First-principles data

crystal; symmetry; system; method; remark; smallest-magnitude principal value of the ⁹¹Zr hyperfine tensor [MHz]; ⁹¹Zr principal hyperfine coupling constant of intermediate magnitude [MHz]; ⁹¹Zr principal hyperfine coupling constant of largest magnitude [MHz]
monoclinic ZrO₂; P2₁/c, monoclinic; Cl_O–C_O pair, charge 0, spin 1/2, on the O site with 4 Zr at a mean 2.21 Å and the O site with 3 Zr at a mean 2.09 Å, about C1 symmetry, nucleus: Zr with 6 O at 2.09 to 2.23 Å, 1 C at 2.27 Å and 1 Cl at 3.24 Å, 2.27 Å from the atom with the most spin; hybrid DFT (HSE06); "this charge is never the stable one; the isotropic part is numerically unsure by about 3 MHz; the isotropic part lacks core polarization"; 5.33; 8.86; 9.26